[MS-B86bl] YPt4Ag (space group F-43m): theoretical band gap = 0.0 eV
[r²SCAN0] RbFeTe2 (space group C2/c): theoretical band gap = 2.4 eV
[DFT-HSE06] MgCd5S2Te4 (space group P3m1): theoretical band gap = 1.1 eV
[DFT-HSE06] Ti2Cr (space group Cmcm), pressure: 4 GPa: theoretical band gap = 0.0 eV
[DD-r²SCANH] Ca2CdZn3Te6 (space group P3m1): theoretical band gap = 2.4 eV
[r²SCAN+rVV10] MgCd3S2Se2 (space group Pm): theoretical band gap = 1.6 eV
[DFT-HSE06] V3Ni2 (space group I4/mmm), uniaxial [001] strain of -1%: theoretical band gap = 0.0 eV
[TASK] GaN (space group P42/mnm): theoretical band gap = 3.0 eV [lab value: GaN (P63mc): band gap 3.36 eV (bulk)]
[DFT-HSE06] K2CoO2F (space group P-3m1): theoretical band gap = 4.0 eV
[DFT (LDA)] RbC (space group P-62m): theoretical band gap = 3.0 eV
[HSE12s+SOC] HgAsP (space group P3m1): theoretical band gap = 0.5 eV
[DFT-HSE06] NiCuIn4 (space group P4/mmm), on the lattice of NiAgIn4: theoretical band gap = 0.0 eV
[revPBE0] CsLiTeCl6 (space group P312), pressure: 2 GPa: theoretical band gap = 4.5 eV
[DFT-HSE06] K3H2Br (space group P-3m1): theoretical band gap = 4.7 eV
[HSE06+D3] TeAsCl (space group P63mc): theoretical band gap = 1.8 eV
[DFT-r2SCAN] CoRuF6 (space group R-3), at 3 GPa (remark: doubtful: the run may have ended in a false, metastable or unconverged electronic or spin state): theoretical band gap = 0.0 eV